We ran r2SCAN on an O atom (neighbours Ga at 1.78 Å (which has 4 O), Zn at 1.91 Å (5 O), Zn at 1.93 Å (3 O); 2.75 Å from the defect) at an O vacancy holding one H (charge -1; as H on metal; the missing O was bonded to 2 Ga and 1 Zn; nearest metals Ga at 1.5 Å, Ga at 1.7 Å, Zn at 2.3 Å, Ga at 3.2 Å and Ga at 3.3 Å) in amorphous In-Ga-Zn-O (In:Ga:Zn = 1:3:2) (remark: such values missed their lab check; a learned potential made the glass; metals trap two of the electrons, and in HSE06 such forms are almost never as stable as charge +1) and found that its oxygen-17 quadrupolar coupling C_Q is 4.25 MHz and its EFG asymmetry parameter η is 0.36.